First-principles data

With PBE, we obtain for CsLiCrO<sub>4</sub> (F-43m, cubic) (biaxial ε<sub>∥</sub> = -3%, (111) plane) (remark: doubtful) a reciprocal of the direction-averaged inverse hole effective mass of 2.576 m0. With PBE+D3(BJ), we obtain for W<sub>2</sub>MoS<sub>5</sub>Se (Cm, monoclinic) (-2% uniaxial strain parallel to [010]) a reciprocal of the direction-averaged inverse hole effective mass of 0.721 m0, an energy relative to the unstrained structure of 5.349 meV per atom and a stress along the uniaxial loading direction (positive for tension) of -4.816 GPa. Calculations on NaLiTaNbO<sub>6</sub> (R3, rhombohedral) (biaxial ε<sub>∥</sub> = +0.75%, (0001) plane) with vdW-DF-cx yield a reciprocal of the direction-averaged inverse hole effective mass of 2.411 m0, an energy relative to the unstrained structure of 0.871 meV per atom and an average in-plane stress (tensile positive) of 1.676 GPa. Calculations on HfSeS (P3m1, trigonal) with PBE yield a reciprocal of the direction-averaged inverse hole effective mass of 0.306 m0. Calculations on SnSi4C5 (R3m) (+1% biaxial strain in the (0001) plane) with GFN1-xTB (tight binding) yield a reciprocal of the direction-averaged inverse hole effective mass of 1.207 m0, an energy relative to the unstrained structure of 3.478 meV per atom and an average in-plane stress (tensile positive) of 4.710 GPa. With vdW-DF-C09, we obtain for CuAlGeSe<sub>4</sub> (I-4, tetragonal) (biaxial ε<sub>∥</sub> = -1%, (100) plane) a reciprocal of the direction-averaged inverse hole effective mass of 0.280 m0. Calculations on LaSb<sub>2</sub>FeO<sub>6</sub> (R3, rhombohedral) with PBEsol yield a reciprocal of the direction-averaged inverse hole effective mass of 2.910 m0 and a largest atomic spin magnetic moment of 3.914 μB. Calculations on ZrO<sub>2</sub> (Pca2<sub>1</sub>, orthorhombic) (-0.8% uniaxial strain parallel to [001]) with r²SCAN+rVV10 yield a reciprocal of the direction-averaged inverse hole effective mass of 1.936 m0, an energy relative to the unstrained structure of 0.793 meV per atom and a stress along the uniaxial loading direction (positive for tension) of -2.483 GPa. Calculations on HfZr<sub>2</sub>SiO<sub>8</sub> (P-4m2, tetragonal) with PBE yield a reciprocal of the direction-averaged inverse hole effective mass of 1.502 m0. With rev-vdW-DF2, we obtain for ordered GeS<sub>0.25</sub>Se<sub>0.75</sub> (Pm, monoclinic) (biaxial ε<sub>∥</sub> = -2.4%, (001) plane) (remark: doubtful: the gap is so narrow that the bands may be inverted) a reciprocal of the direction-averaged inverse hole effective mass of 0.270 m0. Calculations on a sheet of ZrPtS2Se2 with revPBE yield a reciprocal of the direction-averaged inverse hole effective mass of 0.362 m0. Calculations on Mo3WS8 (Imm2) (+1.5% uniaxial strain along [100], other dimensions held) with PBE+D3(BJ) yield a reciprocal of the direction-averaged inverse hole effective mass of 0.674 m0, an energy relative to the unstrained structure of 2.582 meV per atom and a stress along the uniaxial loading direction (positive for tension) of 3.352 GPa. With rev-vdW-DF2, we obtain for Al8Te2Se3S3 (Cm) (-2.25% biaxial strain in the (100) plane, other dimensions held) a reciprocal of the direction-averaged inverse hole effective mass of 0.357 m0, an energy relative to the unstrained structure of 9.666 meV per atom and an average in-plane stress (tensile positive) of -2.787 GPa. With PBEsol, we obtain for HgZnSn<sub>2</sub>O<sub>6</sub> (R3, rhombohedral) (biaxial ε<sub>∥</sub> = +2.4%, (0001) plane) (remark: doubtful) a reciprocal of the direction-averaged inverse hole effective mass of 4.090 m0. With LDA, we obtain for defect chalcopyrite HgGa<sub>2</sub>Se<sub>4</sub> a reciprocal of the direction-averaged inverse hole effective mass of 0.192 m0. Calculations on ordered MgS<sub>0.875</sub>Se<sub>0.125</sub> (P3m1, trigonal) (-0.5% uniaxial strain parallel to [0001]) with PBEsol yield a reciprocal of the direction-averaged inverse hole effective mass of 0.717 m0, an energy relative to the unstrained structure of 0.121 meV per atom and a stress along the uniaxial loading direction (positive for tension) of -0.329 GPa. Calculations on Li<sub>2</sub>TaNbO<sub>6</sub> (C2, monoclinic) (biaxial ε<sub>∥</sub> = -1%, (100) plane) with r2SCAN (remark: doubtful) yield a reciprocal of the direction-averaged inverse hole effective mass of 1.438 m0. Calculations on LuNbP<sub>2</sub>I<sub>2</sub> (Pm, monoclinic) (biaxial ε<sub>∥</sub> = +4.5%, (100) plane) with PBE+D3(BJ) (remark: doubtful) yield a reciprocal of the direction-averaged inverse hole effective mass of 1.487 m0. Calculations on CsCuCl<sub>2</sub> (Cmcm, orthorhombic) with r2SCAN (remark: doubtful) yield a reciprocal of the direction-averaged inverse hole effective mass of 2.571 m0. With PBE, we obtain for SnC (P3m1, trigonal) a reciprocal of the direction-averaged inverse hole effective mass of 0.179 m0. With PBEsol, we obtain for ZrGeO<sub>4</sub> (I-4m2, tetragonal) (external pressure of 4 GPa) (remark: doubtful) a reciprocal of the direction-averaged inverse hole effective mass of 4.956 m0. Calculations on chalcopyrite MgSiN2 (I-42d) (-1% uniaxial strain along [001]) with PBE yield a reciprocal of the direction-averaged inverse hole effective mass of 1.436 m0. With PBE, we obtain for ordered Ge<sub>1.5</sub>Si<sub>1.5</sub>N<sub>4</sub> (Imm2, orthorhombic) ((001)-plane biaxial strain: +2%, cell clamped out of plane) a reciprocal of the direction-averaged inverse hole effective mass of 0.753 m0, an energy relative to the unstrained structure of 12.47 meV per atom and an average in-plane stress (tensile positive) of 10.49 GPa. With PBEsol, we obtain for MnZnTe<sub>2</sub> (P-4m2, tetragonal) (remark: doubtful) a reciprocal of the direction-averaged inverse hole effective mass of 0.653 m0.